rev-vdW-DF2 gives the reaction Ni(tmeda)(C2H5)Cl* → Ni(tmeda)Cl* + C2H5* on Ni(111) (tmeda: tetramethylethylenediamine) (remark: the barrier may be too low, as DFT didn't follow the whole path) a stretched Ni-C bond length in the TS geometry (bond breaking) of 2.44 Å, a magnitude of the imaginary frequency at the transition state in the rigid-slab approximation of 114 cm⁻¹, a net QTAIM charge on the adsorbate in the transition state of -0.21 e and a ZPE difference between transition state and initial state of -0.01 eV.